Calculated properties

Q: What does optB88-vdW give for Zr4CoNi in I422?
A: The density of states within about 0.2 eV of the Fermi energy is 1.191 states/eV per atom.

Task: estimate the OFR2 result for Ta3Ti3Ir2 in R32.
Answer: density of states within about 0.2 eV of the Fermi energy 0.726 states/eV per atom

Q: What does mBEEF give for PdCu5Sn2 in Pmm2?
A: The density of states within about 0.2 eV of the Fermi energy is 0.297 states/eV per atom.

Task: estimate the r2SCAN result for SrCd2InGe in I4mm.
Answer: density of states within about 0.2 eV of the Fermi energy 0.217 states/eV per atom